First-principles data

Crystal & System & Theory & Remark & Result \\
\hline
Si+Ce co-substituted HfO$_2$ with the tetragonal P42/nmc structure (cation-site fractions: 6.25% Si, 6.25% Ce) & σ = 0, single SQS configuration, Hf$_{28}$Si$_2$Ce$_2$O$_{64}$ & r2SCAN+rVV10 & the tetragonal cell is distorted, and is tetragonal only on average; the cell is held, and may deform if free & effective polar phonon frequency 207 cm-1 \\
gas-phase reaction CoCl2(NCMe) → CoCl2 + MeCN & NCMe: acetonitrile & a collision-limit estimate on ωB97M(2)//PBE0-D3(BJ) & not checked against measurements & log10 of an upper bound on the high-pressure rate constant in s⁻¹ at 200 °C 6.7; log10 of an upper bound on the high-pressure rate constant in s⁻¹ at 300 °C 8.2; log10 of an upper bound on the high-pressure rate constant in s⁻¹ at 400 °C 9.3 \\